We ran HSE12s on a (001) slab of Ba<sub>3</sub>Sr intermetallic (Cmcm) (13.7 Å film) and found that its DOS within ~0.2 eV of E<sub>F</sub> is 1.231 states/eV per atom.